PET-OMat-S (machine-learned potential) run on SrCuInSe₃ (Cmcm) finished: mean atomic volume = 24.1 Å^3/atom
rVV10 run on (110)-oriented CsCl-type VRu surface, t_film = 6.3 Å finished: calculated bandgap = 0.00 eV; vs experiment: bulk VRu (CsCl type, Pm-3m): band gap = 0 eV (a metal, no gap)
PBEsol+U run on (112̄0)-oriented SrUO₄ surface (R3̄m), t_film = 7.8 Å finished: surface energy σ = 0.88 J/m^2
HSE06+D3(BJ) run on Mo₂V₂S₅Se₃ (Pm), neutral vanadium monovacancy (next to 1 S and 5 Se), supercell size: 24 atoms (remark: doubtful: the cell, or its vacuum, may be too small for this result) finished: average DOS within approximately ±0.4 eV of the Fermi level = 0.250 states/eV per atom
r2SCAN run on ZnIn₃AsSe₄ (P1), germanium-for-indium substitution (site 2 of 3), 1 of 12 replaced finished: ΔE_sub = 1.83 eV
SOGGA run on ScZrZn2, (010) film, about 14 Å thick ({110} on the underlying cubic axes), with Lu for the outermost Sc finished: calculated bandgap = 0.00 eV
HSE06 run on Ti₆Rh₇Al₁₆ (Fm3̄m), neutral rhodium-on-titanium antisite, relative to the pure elements, supercell of 29 atoms (remark: doubtful: it includes the strain energy of another functional's geometry) finished: energy of formation = -0.43 eV
PBEsol run on Zr₂C (P3̄m1) finished: bulk modulus B = 120 GPa